Relaxed structures from a DFT study of one impact of a neutral 50 eV Ar atom on bare amorphous Al2O3; incident along the normal, aimed at a point 0.1 Å from the highest Al atom, on a line that passes 0.10 Å from Al 0.5 Å below the top and 1.69 Å from O at the top

They can include metastable forms, forms that only their symmetry keeps from distorting, and reference structures, such as a clean host or a free molecule. Many lattices were held, and may come from another functional. Learned potentials proposed many of the starting structures, and made any amorphous part.

A slab after an impact (72 Al, 12 H and 114 O atoms), relaxed in r2SCAN with the first 60 atoms held:
198
Lattice="10.2898 10.699 0 -10.437 10.699 0 0 0 24.1" pbc="T T F"
H 0.559 4.656 2
H 0.485 15.355 2
H -0.83 11.412 2.199
H 9.533 11.412 2.199
H -4.731 10.403 2.731
H 5.632 10.403 2.731
O 0.467 5.129 2.829
O -0.616 10.666 2.761
O 9.748 10.666 2.761
O 0.393 15.828 2.829
H -1.147 6.821 3.071
H -1.221 17.52 3.071
O -5.282 10.394 3.52
O 5.081 10.394 3.52
H -4.587 14.024 3.611
H 5.776 14.024 3.611
O -1.696 6.339 3.703
H -9.363 10.731 3.696
H 1 10.731 3.696
O -1.77 17.038 3.703
O -0.469 2.857 3.856
O -3.055 9.059 3.923
O 7.309 9.059 3.923
O -0.542 13.556 3.856
O -3.043 11.811 4.008
O 7.321 11.811 4.008
O -5.227 13.43 4.013
O 5.137 13.43 4.013
O 2.407 3.369 4.13
Al -0.915 4.684 4.081
Al 1.776 5.05 4.104
O 2.843 6.349 4.106
Al -1.723 10.293 4.097
Al 8.641 10.293 4.097
O 2.334 14.068 4.13
Al -0.988 15.383 4.081
Al 1.702 15.749 4.104
O 2.77 17.048 4.106
O -8.729 11.228 4.281
O 1.634 11.228 4.281
Al 1.059 2.227 4.485
Al 0.985 12.926 4.485
O -2.481 4.029 4.639
Al -4.743 11.76 4.626
Al 5.621 11.76 4.626
O -2.555 14.728 4.639
O -0.754 8.793 4.656
O -0.828 19.492 4.656
Al -1.891 2.212 4.85
Al -4.665 9.097 4.78
Al 5.698 9.097 4.78
Al -1.964 12.911 4.85
Al -2.292 7.673 4.858
Al -2.366 18.371 4.858
O -6.587 9.044 5.201
O 3.776 9.044 5.201
O 0.419 4.942 5.326
Al -6.573 13.875 5.336
Al 3.79 13.875 5.336
O 0.345 15.641 5.326
O -1.049 11.399 5.424
O 9.314 11.419 5.425
Al 3.064 18.092 5.423
Al 3.126 7.371 5.476
Al -7.438 10.634 5.507
Al 2.935 10.632 5.486
O -6.413 12.056 5.485
O 3.952 12.059 5.48
O -4.005 7.588 5.582
O 6.36 7.596 5.588
O -4.411 10.437 5.988
O 5.948 10.441 5.983
Al -3.525 4.128 6.076
Al -3.543 14.864 6.129
O 0.832 2.317 6.231
Al -0.039 8.276 6.157
O 0.745 13.008 6.236
O -5.284 14.829 6.212
O 5.041 14.846 6.188
Al -0.123 18.96 6.153
O 1.541 18.335 6.326
O -1.31 7.1 6.429
O -1.412 17.792 6.359
O 1.593 7.616 6.473
O -2.784 13.27 6.539
O 7.536 13.263 6.53
O 2.759 4.068 6.623
O 2.672 14.739 6.628
O -6.264 6.635 6.661
O 4.142 6.616 6.661
Al 0.15 11.296 6.747
Al 0.233 0.595 6.757
Al 0.997 4.009 6.757
Al 0.9 14.705 6.772
O -3.152 5.514 7.047
O -8.407 10.671 6.991
O 1.963 10.658 6.97
O -3.14 16.239 7.118
Al -4.526 6.893 7.202
Al 5.886 6.86 7.207
O -0.444 20.299 7.233
O -0.347 9.588 7.269
Al 4.021 4.946 7.641
Al 3.944 15.632 7.621
Al -1.539 5.873 7.679
Al 5.903 10.132 7.699
Al -4.501 10.151 7.71
Al -1.467 16.724 7.779
O -0.18 4.673 7.929
Al 8.057 12.532 7.995
Al -2.332 12.566 8.039
O -0.265 15.298 8.007
Al 1.819 17.887 8.053
O -0.56 1.364 8.186
Al 1.896 7.282 8.241
O -4.083 8.436 8.188
O 6.275 8.426 8.204
O -0.646 12.065 8.202
O 7.252 11.045 8.437
O -3.213 11.12 8.493
O 0.085 18.026 8.495
O -5.146 5.964 8.637
O -5.977 10.578 8.612
O 4.473 10.635 8.635
O 2.417 16.329 8.631
O 2.512 5.681 8.674
O 5.243 5.945 8.654
Al -7.852 10.38 8.744
Al 2.598 10.422 8.695
O 4.539 14.192 8.737
O -5.897 14.18 8.771
Al -0.308 19.698 8.881
O -7.783 8.514 8.976
O 2.747 8.613 9.017
Al -0.271 9.194 8.977
O 0.295 7.546 9.059
O 2.329 12.241 9.228
O -1.812 5.796 9.41
O -8.138 12.15 9.401
O 7.532 13.459 9.442
Al 0.579 12.138 9.524
O -2.848 13.521 9.458
O -1.87 16.546 9.508
O -9.586 10.256 9.56
O 0.843 10.395 9.59
Al 0.495 1.311 9.667
Al -0.385 4.697 9.833
O 8.606 9.021 9.766
O -1.819 9.189 9.806
Al -3.431 8.409 9.861
Al 6.935 8.396 9.864
Al -6.969 13.327 9.924
Al 3.479 13.351 9.888
Al -4.527 13.972 9.904
Al 5.892 13.988 9.885
Al -0.528 15.348 9.903
O 0.069 2.989 10.083
Al 7.956 10.638 10.061
Al -2.626 10.722 10.191
O -0.062 13.596 10.223
Al -5.198 6.079 10.362
Al 5.178 6.072 10.376
Al -5.607 10.764 10.395
Al 4.89 10.797 10.418
Al 2.349 16.098 10.404
Al 2.458 5.412 10.468
O -4.101 9.896 10.638
O 6.439 9.97 10.648
O -5.437 12.521 10.598
O 4.984 12.563 10.609
Al -1.527 2.703 10.814
O 0.766 5.6 10.791
O -3.885 7.109 10.845
Al -7.623 8.367 10.802
O 0.661 16.307 10.814
O -4.219 4.694 10.9
O 3.62 6.72 10.935
O 6.487 7.113 10.869
Al 2.865 8.429 10.865
O 9.042 11.683 10.88
Al -1.696 13.367 10.927
O 2.895 14.582 10.889
O -4.304 15.376 10.942
O 3.497 17.405 10.895
O 3.001 3.892 10.95
Al -2.556 5.8 11.102
Al 0.083 7.197 11.149
O -6.918 9.911 11.05
O 3.641 9.935 11.158
Al -2.678 16.464 11.159
O -1.809 11.72 11.267
O -1.626 4.28 11.426
O -1.691 14.981 11.447
O 1.363 8.189 11.622
O 1.184 18.836 11.644
Al -0.034 17.69 11.662
O -1.463 6.983 11.802
O -1.634 17.55 12.099
